Simulation summary

In2GaAsSb2 [I-4m2], In-site Al (Al_In), 1 out of 10
functional: DFT (PBEsol)
computed occupied-unoccupied gap: 0.000 eV

Sc6C2Bi3 [I4/mmm]
functional: hybrid DFT (HSE06)
remark: doubtful: it includes the strain energy of another functional's geometry
E_f: -0.78 eV per atom